Simulation summary

We ran mBEEF on ZrVSe<sub>3</sub>Te [P3m1] and found that its density of states within about 0.2 eV of the Fermi level is 0.309 states/eV per atom, its spin polarisation near the Fermi level is 72.33 % and its largest spin moment on one atom is 1.716 μB. We ran HSE06+D3(BJ) on Ti<sub>3</sub>S<sub>2</sub>Se<sub>4</sub> [P-3m1] and found that its density of states within about 0.2 eV of the Fermi level is 0.102 states/eV per atom. When Ti<sub>5</sub>Mo<sub>3</sub> [Pmm2] is calculated with optB88-vdW, the density of states within about 0.2 eV of the Fermi level is 1.504 states/eV per atom. When ScAlGe [Cmcm] is calculated with WC, the density of states within about 0.2 eV of the Fermi level is 0.316 states/eV per atom.